beta-CsH3Si
functional: SCAN0
calculated direct band gap: 3.836 eV

MnNbAl (space group P63/mmc), on the lattice of TiNbAl
functional: r²SCAN
DOS spin polarization near EF: 7.97 %
largest atomic spin magnetic moment: 3.646 μB

AlCu2GaO4 (space group I-4, no. 82)
functional: RPA@r²SCAN
ΔHf: -1.8 eV atom⁻¹

CoNi2Pd (space group P4/mmm, no. 123)
functional: LDA
magnetic moment: 0.9 μB/atom

Ta3IrGa5 (space group P-62m)
functional: r²SCAN+SOC
atomic volume: 16 Å³ per atom

AgAuPdSn2 (space group P3m1, no. 156)
functional: r²SCAN+SOC
atomic volume: 21 Å³ per atom

TaPt2 (space group Cmcm)
functional: HSE12s
density of states within about 0.2 eV of the Fermi energy: 0.280 states/eV per atom

Cs3F2H4Na3 (space group Amm2, no. 38)
functional: r²SCAN
CBM effective mass: 1.07 m_0

Al3Si (space group Pm-3m), on the lattice of Al3Ge
functional: r²SCAN
directionally averaged bare plasma frequency: 11.99 eV
ρ × λ (directional average): 5.244 10⁻¹⁶ Ω m²

MnS2Zn (space group P-4m2, no. 115)
functional: B1WC
calculated E_gap: 2.8 eV

As5Au3In2 (space group R3m, no. 160)
functional: HSE
calculated E_gap: 0.0 eV

Pt2AuCu2 (space group C2/m)
functional: GGA-PBEsol
bulk modulus: 212 GPa

La2LuNSn (space group P4/mmm, no. 123)
functional: r²SCAN
ΔHf: -1.1 eV atom⁻¹

Rb2CaClI3 (space group Immm)
functional: HSE
calculated E_gap: 4.9 eV

CuHg2InTe4 (space group Cm, no. 8)
functional: r²SCAN
a: 16.81 Å
b-axis lattice constant: 4.514 Å
unit cell dimension c: 7.811 Å
volumetric mass density: 6.896 g/cc
average nearest-neighbor distance: 2.705 Å
angle β between the conventional lattice vectors a and c: 117.7 degrees

Sn4SSe3 (space group Pmmm)
functional: GGA-PBEsol
a: 4.169 Å
b-axis lattice constant: 5.903 Å
unit cell dimension c: 8.338 Å
volumetric mass density: 6.019 g/cc
average nearest-neighbor distance: 2.929 Å